Calculations on MgZnF4 (I41/amd) (at 5 GPa) with PET-OMat-S (machine-learned potential) yield a volume of 10.3 Å³ per atom.